First-principles data

When BiCu3Se4 (space group No. 121) is calculated with Boltzmann equation in r2SCAN+rVV10 (remark: without scattering by electrons; metallic, and in good metals electrons carry most of the heat; the lattice part leaves out scattering by electrons, so may be too high), the electronic part of the thermal conductivity (WF law, r2SCAN, 300 K) is 11.00 W/(m K), the lattice thermal conductivity anisotropy κ_max/κ_min at 300 K (dispersion-corrected r2SCAN) is 1.43, the minimum over directions of the lattice thermal conductivity (LTC) at 300 K using r²SCAN with a dispersion correction is 1.69 W/(m K) and the lattice thermal conductivity (κxx + κyy + κzz)/3 at 300 K (r2SCAN, BTE) is 2.18 W/(m K).